## HgGa2Se2S2 (C2)
r²SCAN results
density: 5.44 g/cm³
cohesive energy: 3.08 eV/atom

## Zn2TeS (#8)
r²SCAN results
density: 5.08 g/cm³
energy above competing phases: 50 meV/atom
cohesive energy: 2.77 eV/atom

## SrLa8Zr7N16 (#1)
r²SCAN results
density: 7.10 g/cm³
energy above competing phases: 23 meV/atom
cohesive energy: 6.36 eV/atom
states at Fermi level: 0.24 per eV per atom

## YCu2O4 (#15)
r2SCAN+U+rVV10 results
density: 6.17 g/cm³
energy above competing phases: -51 meV/atom

## YSnF7 (#4)
rev-vdW-DF2 results
density: 4.22 g/cm³
energy above competing phases: 8 meV/atom

## ZnGa2GeAs4 (I-42m)
r²SCAN results
density: 5.29 g/cm³
energy above competing phases: 1 meV/atom
cohesive energy: 3.15 eV/atom

## Ba6SrCuSn8O24 (#38)
PBEsol results
density: 6.88 g/cm³
energy above competing phases: 40 meV/atom

## BaSrSn2Se3S (#4)
r²SCAN results
density: 4.82 g/cm³
energy above competing phases: 48 meV/atom
cohesive energy: 4.01 eV/atom

## Cu2VBr5 (#87)
r²SCAN results
density: 5.00 g/cm³
energy above competing phases: 77 meV/atom
states at Fermi level: 0.55 per eV per atom

## CsK2In2AlSe6 (#5)
r2SCAN+rVV10 results
density: 4.21 g/cm³
energy above competing phases: 27 meV/atom
cohesive energy: 3.50 eV/atom

## CsScTe2 (#15)
r²SCAN results
density: 4.02 g/cm³
cohesive energy: 3.71 eV/atom

## Sc2HfC2Bi2 (#166)
r2SCAN+D4 results
density: 8.54 g/cm³
energy above competing phases: 72 meV/atom
states at Fermi level: 0.22 per eV per atom